With scalar-relativistic LDA, we obtain for an isolated He⁰–Pb⁰ atom pair (lowest electronic state found, relative to the separated-atom limit) (remark: not checked against measurements) an interatomic potential energy U(r) at r = 0.1 Å of 9940.1 eV, an interatomic potential energy U(r) at r = 0.125 Å of 6761.9 eV, an interatomic potential energy U(r) at r = 0.15 Å of 4805.7 eV, an interatomic potential energy U(r) at r = 0.2 Å of 2676.6 eV, an interatomic potential energy U(r) at r = 0.25 Å of 1658.8 eV and an interatomic potential energy U(r) at r = 0.3 Å of 1103.0 eV. With scalar-relativistic Hartree-Fock, we obtain for an isolated La⁰–Tl⁰ atom pair (lowest electronic state found, relative to the separated-atom limit) (remark: not checked against measurements; lacks spin-orbit coupling, which matters here) an interatomic potential energy U(r) at r = 2 Å of 10.17 eV, an interatomic potential energy U(r) at r = 2.2 Å of 5.065 eV, an interatomic potential energy U(r) at r = 2.4 Å of 2.153 eV, an interatomic potential energy U(r) at r = 2.6 Å of 0.590 eV and an interatomic potential energy U(r) at r = 2.8 Å of -0.141 eV. Calculations on an isolated pair of neutral Ca and Hg atoms (lowest electronic state found, relative to the separate atoms) with scalar-relativistic PBE0 (remark: not checked against measurements) yield an interatomic potential energy U(r) at r = 2.2 Å of 2.920 eV, an interatomic potential energy U(r) at r = 2.4 Å of 1.556 eV, an interatomic potential energy U(r) at r = 2.6 Å of 0.760 eV, an interatomic potential energy U(r) at r = 2.8 Å of 0.323 eV, an interatomic potential energy U(r) at r = 3 Å of 0.091 eV and an interatomic potential energy U(r) at r = 3.25 Å of -0.044 eV. With scalar-relativistic CCSD(T), we obtain for an isolated Kr⁰–Te⁰ atom pair (lowest electronic state found, relative to the separated-atom limit) (remark: not checked against measurements) an interatomic potential energy U(r) at r = 1.5 Å of 36.41 eV, an interatomic potential energy U(r) at r = 1.6 Å of 25.06 eV, an interatomic potential energy U(r) at r = 1.8 Å of 11.84 eV, an interatomic potential energy U(r) at r = 2 Å of 5.668 eV, an interatomic potential energy U(r) at r = 2.2 Å of 2.865 eV and an interatomic potential energy U(r) at r = 2.4 Å of 1.654 eV. Calculations on an isolated Li⁰–Pt⁰ atom pair (lowest electronic state found, relative to the separated-atom limit) with scalar-relativistic CCSD(T) (remark: not checked against measurements; lacks spin-orbit coupling, which matters here) yield an interatomic potential energy U(r) at r = 1.3 Å of 5.319 eV, an interatomic potential energy U(r) at r = 1.4 Å of 2.751 eV, an interatomic potential energy U(r) at r = 1.5 Å of 1.061 eV, an interatomic potential energy U(r) at r = 1.6 Å of -0.145 eV and an interatomic potential energy U(r) at r = 1.8 Å of -2.033 eV. Calculations on an isolated pair of neutral K and Cd atoms (lowest electronic state found, relative to the separate atoms) with scalar-relativistic LDA (remark: not checked against measurements) yield an interatomic potential energy U(r) at r = 0.6 Å of 945.6 eV, an interatomic potential energy U(r) at r = 0.7 Å of 552.4 eV, an interatomic potential energy U(r) at r = 0.8 Å of 330.0 eV, an interatomic potential energy U(r) at r = 0.9 Å of 206.4 eV, an interatomic potential energy U(r) at r = 1 Å of 134.6 eV and an interatomic potential energy U(r) at r = 1.1 Å of 90.27 eV. With scalar-relativistic LDA, we obtain for an isolated Na⁰–Zr⁰ atom pair (lowest electronic state found, relative to the separated-atom limit) (remark: not checked against measurements) an interatomic potential energy U(r) at r = 1.8 Å of 3.232 eV, an interatomic potential energy U(r) at r = 2 Å of 1.264 eV, an interatomic potential energy U(r) at r = 2.2 Å of 0.191 eV, an interatomic potential energy U(r) at r = 2.4 Å of -0.441 eV, an interatomic potential energy U(r) at r = 2.6 Å of -0.794 eV and an interatomic potential energy U(r) at r = 2.8 Å of -0.999 eV. With scalar-relativistic LDA, we obtain for an isolated In⁰–Ir⁰ atom pair (lowest electronic state found, relative to the separated-atom limit) (remark: not checked against measurements; lacks spin-orbit coupling, which matters here) an interatomic potential energy U(r) at r = 1.8 Å of 4.568 eV, an interatomic potential energy U(r) at r = 2 Å of -1.197 eV, an interatomic potential energy U(r) at r = 2.2 Å of -3.300 eV and an interatomic potential energy U(r) at r = 2.4 Å of -3.852 eV.